compound; theory; remark; result
Ag3PS4(100) (Pmn2_1)/ZrO2(101) (P4_2/nmc) interface, lattice match 2; r2SCAN+rVV10 with HSE06 band edges; -; "valence offset (film less substrate) 1.96 eV; conduction offset (film less substrate) -1.44 eV"
NaYS2(0001) (R-3m)/BaAgP(0001) (P6_3/mmc) interface; r2SCAN+rVV10 with HSE06 band edges; -; "valence offset (film less substrate) -2.83 eV; conduction offset (film less substrate) -0.382 eV"
I4/mmm MoSi2(101) on I4/mmm La2O2Te(101); r2SCAN+rVV10; -; "shortest distance across 3.05 Å; interface dipole 2.06 eV"
ScAl3(110) (Pm-3m)/SrAgP(10-10) (P6_3/mmc) interface; r2SCAN+rVV10; this method failed a lab check: work of separation; work of separation 1.40 J/m²
InSe(0001) (P6_3/mmc)/As2Te3(100) (C2/m) interface; r2SCAN+rVV10 with HSE06 band edges; -; "valence offset (film less substrate) -0.721 eV; conduction offset (film less substrate) -0.265 eV"
Cu(001) on TiO2(101) (rutile structure); r2SCAN+rVV10; -; spacing 1.73 Å
TiC(100) (Fm-3m)/AlAs(110) (F-43m); r2SCAN+rVV10 with HSE06 band edges; this method failed a lab check: a barrier's change between two metals on one substrate; "electron barrier 0.558 eV; hole barrier 1.42 eV"
R-3m MoB2(01-12) on F-43m AlSb(110); r2SCAN+rVV10; this method failed a lab check: work of separation; work of separation 2.07 J/m²
I41/amd Sn(110) on P42/mnm RuO2(110), fit 4; r2SCAN+rVV10; -; "work of separation 1.67 J/m²; shortest distance across 2.04 Å; contact potential -0.909 eV"
C in Al at 600 K; r2SCAN meta-GGA; -; "free energy of segregation to grain boundaries -0.486 eV; segregation energy at the deepest site -0.771 eV; volume added per dissolved atom 6.55 Å³"
tetradymite-type Sb2Te2Se; r2SCAN+D4; -; magnetic moment 0.00 μB per atom
Al3Cd gate electrode on Al2O3; r2SCAN meta-GGA; "a learned potential made the glass; this method failed a lab check: effective work function on HfO₂"; effective work function 3.61 eV